rev-vdW-DF2 run on Ru(EtCp)2 adsorbed on Ru(0001) precovered with 7.5 NH per nm², 1.59 nm² cell (remark: this method missed its lab check on clean surfaces; it binds differently on the clean surface) finished: E_ads − E_ads(clean surface), positive if weaker = 0.37 eV
rev-vdW-DF2 run on HCOOH* on PhEt-covered Mo(110) (1.7 PhEt nm⁻²), 1.75 nm² cell, PhEt: ethylbenzene (remark: this method missed its lab check on clean surfaces; the search may have missed a lower arrangement of the layer; the clean surface's cell may differ in width) finished: E_ads − E_ads(clean surface), positive if weaker = -0.02 eV